Calculated properties

Crystal  Functional  Remark  Decadic logarithm of the rate per molecule (s⁻¹) at T = 200 °C with 100 Pa of the co-reactant  Decadic logarithm of the rate per molecule (s⁻¹) at T = 300 °C with 100 Pa of the co-reactant  Decadic logarithm of the rate per molecule (s⁻¹) at T = 400 °C with 100 Pa of the co-reactant
gas-phase reaction Sn(OiPr)4 + H2O → Sn(OH)(OiPr)3 + iPrOH  transition-state theory on r2SCAN-D4//PBE0-D3(BJ)  not checked against measurements; the saddle lies below the separated products; the reactants first form a complex; the barrier from the reactants' complex may be much higher  4.9  4.5  4.3